Calculated properties

CrB-type tungsten monoboride
functional: r2SCAN meta-GGA
density of states within about 0.2 eV of the Fermi level: 0.374 states/eV per atom
mean Fermi velocity: 6.866 10⁵ m/s

LaZnPS [R-3m], (11-20) facet, 10.8 Å film
functional: r²SCAN+SOC
remark: doubtful: it includes the strain energy of another functional's geometry
surface energy: 0.52 J/m2

ordered NbMo<sub>0.5</sub>W<sub>0.5</sub>O<sub>5</sub> [P-4m2]
functional: DFT (PBEsol)
volume: 14.0 Å³/atom

In4Ga3Te6Se [P-1]
functional: BEEF-vdW
density of states within about 0.4 eV of the Fermi level: 0.447 states/eV per atom

La<sub>3</sub>Pd<sub>2</sub>NiSn<sub>3</sub> [P-62m], (10-10) facet, 6.6 Å film
functional: HSE06 hybrid DFT
work function: 2.61 eV

Ru<sub>2</sub>Co<sub>5</sub>, (0001)-oriented slab, about 14 Å thick ({111} on the underlying cubic axes), with Fe for the outermost Ru
functional: HISS
calculated band gap: 0.00 eV

PdCuGa [I4mm]
functional: DFT (PBEsol)
volume: 13.4 Å³/atom

PdCu4In [F-43m], Ga substituting for In, 1 in 4
functional: PET-MAD-S 1.6 (machine-learned potential)
substitution energy: 0.32 eV

Mg3La2Co2 [C2/m], (100) surface, 14.9 Å film
functional: r2SCAN meta-GGA
density of states within about 0.2 eV of the Fermi level: 0.786 states/eV per atom
spin polarisation near the Fermi level: -12.50 %
largest spin moment on one atom: 1.362 μB

ordered MoSSe<sub>0.5</sub>Te<sub>0.5</sub> [Pm]
functional: rVV10
hole mass (harmonic mean over directions): 1.111 m_e
shear modulus (Hill average): 28.37 GPa
Young's modulus (Hill average): 71.22 GPa
Poisson's ratio (Hill average): 0.255

Y<sub>3</sub>Zn<sub>2</sub>Al<sub>3</sub> [Cmcm], neutral Y vacancy (next to 5 Al, 6 Y and 4 Zn), 48-atom cell, from the pure elements
functional: PET-OMat-S (machine-learned potential)
defect formation energy: 2.48 eV

RuCo3Ni3 [R3m], (11-20) surface, 5.0 Å film
functional: r2SCAN meta-GGA
net moment: 1.19 μB/atom

FrTl<sub>2</sub>F<sub>7</sub> [Cmmm], neutral Tl vacancy, 30-atom cell
functional: DFT (PBEsol)
net spin moment of the cell: 3 μB
largest spin moment on one atom: 0.494 μB

SrCa<sub>2</sub>Au [P4mm], (110) facet, 10.6 Å film
functional: r2SCAN meta-GGA
calculated band gap: 0.00 eV

barium monosilicide (BaSi) [Pnma], neutral Ba vacancy, 32-atom cell
functional: PBEsol+D3
density of states within about 0.4 eV of the Fermi level: 0.492 states/eV per atom

dipalladium silicide (Pd<sub>2</sub>Si) [P4/nmm], Ge-for-Si substitution, 1 in 8
functional: DFT (PBEsol)
substitution energy: 0.51 eV

Ca2Pt2Cd [Immm], (010) surface, 8.7 Å film
functional: DFT (PBEsol)
work function: 3.47 eV

HfRhCoIn [I-4m2], Pd substituting for Rh, 1 in 8
functional: N12
remark: doubtful: it includes the strain energy of another functional's geometry
substitution energy: 0.38 eV

RhPt<sub>8</sub> [I4/mmm], Al-for-Pt substitution (next to 11 Pt and 1 Rh), 1 in 24
functional: r2SCAN meta-GGA
density of states within about 0.4 eV of the Fermi level: 1.324 states/eV per atom

beta-indium(II) selenide, Ta-for-Se substitution, 1 in 16
functional: r2SCAN meta-GGA
net spin moment of the cell: 1 μB
largest spin moment on one atom: 0.431 μB

Ta2Al3 [Fdd2], (100) surface, 9.1 Å film
functional: r²SCAN+SOC
remark: doubtful: it includes the strain energy of another functional's geometry
surface energy: 1.76 J/m2

EuFeO3 [Pnma], (100) surface, 10.7 Å film
functional: HISS
remark: not the ground state
largest spin moment on one atom: 5.989 μB

WPdSi [Pnma]
functional: SCAN+rVV10
remark: doubtful: it relaxed to a cell whose proportions differ from the given one's by over 8%
volume: 14.2 Å³/atom

Li3MgRh4Zn4 [Cm]
functional: r2SCAN meta-GGA
density: 7.405 g/cm³
mean distance to the nearest neighbour: 2.587 Å
lattice constant a: 5.932 Å
lattice constant b: 8.354 Å
lattice constant c: 6.663 Å
β of the conventional cell: 102.7 °